cleavage of the IrH(CO)–CO bond in gas-phase IrH(CO)₂ by ωB97M-V//ωB97X-D3(BJ) (remark: not checked against measurements) → bond dissociation energy D_0 2.00 eV
gas-phase dissociation GaMe2(OSiMe3) → GaMe(OSiMe3) + CH3 by ωB97M-V//ωB97X-D3(BJ) (remark: not checked against measurements) → bond dissociation energy D_0 3.19 eV
gas-phase dissociation BBr3(SMe2) → BBr3 + Me2S by r2SCAN-D4//ωB97X-D3(BJ) (remark: not checked against measurements) → bond dissociation energy D_0 0.82 eV
the gas-phase dissociation SbClBr → SbBr + Cl by B2GP-PLYP-D3(BJ)//ωB97X-D3(BJ) (remark: not checked against measurements) → bond dissociation energy D_0 3.14 eV
cleavage of the SiCl₂–SH bond in gas-phase SiCl₂(SH) by ωB97M-V//ωB97X-D3(BJ) (remark: not checked against measurements) → bond dissociation energy D_0 1.87 eV
the gas-phase dissociation Ti(C5Me5)(OMe)2 → Ti(OMe)2 + C5Me5 by ωB97M-V//ωB97X-D3(BJ) (remark: not checked against measurements) → bond dissociation energy D_0 3.89 eV
gas-phase dissociation AlMe(O2CH) → AlMe + O2CH by ωB97M-V//ωB97X-D3(BJ) (remark: not checked against measurements) → bond dissociation energy D_0 4.09 eV
reaction SnCl₂I₂(g) → SnCl₂I(g) + I(g) by B2GP-PLYP-D3(BJ)//ωB97X-D3(BJ) (remark: not checked against measurements) → bond dissociation energy D_0 2.38 eV
reaction SiClI(g) → SiCl(g) + I(g) by r2SCAN-D4//ωB97X-D3(BJ) (remark: not checked against measurements) → bond dissociation energy D_0 2.96 eV
splitting of LiBr(g) into atomic lithium and atomic bromine by B2GP-PLYP-D3(BJ)//ωB97X-D3(BJ) (remark: not checked against measurements) → bond dissociation energy D_0 4.13 eV
reaction BaI₂(g) → BaI(g) + I(g) by PBE0-D3(BJ)//ωB97X-D3(BJ) (remark: not checked against measurements) → bond dissociation energy D_0 3.76 eV
gas-phase dissociation InH2(OEt) → InH2 + OEt by CCSD(T)//ωB97X-D3(BJ) (remark: not checked against measurements; a structure keeps a stray imaginary mode) → bond dissociation energy D_0 3.44 eV
reaction CuCl(OH)(g) → Cu(OH)(g) + Cl(g) by PBE0-D3(BJ)//ωB97X-D3(BJ) (remark: not checked against measurements; the double hybrid and the other functionals disagree) → bond dissociation energy D_0 3.29 eV
the gas-phase dissociation ZnMe(OMe) → Zn(OMe) + CH3 by ωB97M-V//ωB97X-D3(BJ) (remark: not checked against measurements) → bond dissociation energy D_0 3.26 eV
gas-phase dissociation HfCl3(NHtBu) → HfCl2(NHtBu) + Cl by ωB97M-V//ωB97X-D3(BJ) (remark: not checked against measurements) → bond dissociation energy D_0 5.34 eV
cleavage of the TaO(OH)–OH bond in gas-phase TaO(OH)₂ by r2SCAN-D4//ωB97X-D3(BJ) (remark: not checked against measurements) → bond dissociation energy D_0 5.59 eV